Simulation summary

transition-state theory on optB88-vdW//r²SCAN+rVV10 predicts that MoO2Cl2 adsorbed on bare CoSi2(111), ending in a Si-Co-Si trilayer (1.10 nm² cell, gas at 10 Pa) (remark: not checked against measurements; the adsorbed molecule has a nearly broken bond) has a common logarithm of the fraction of sites occupied by the intact molecule at equilibrium at 250 °C, disregarding reactions of 0.0.